- RaCrS2 (space group P4/nmm), +4.5% biaxial strain in the (001) plane, other dimensions held: TASK calculated Eg 0.00 eV
- rhombohedral Sr2CoGe (space group R3m), -2% uniaxial deformation along [0001]: DFT (r2SCAN) calculated Eg 0.00 eV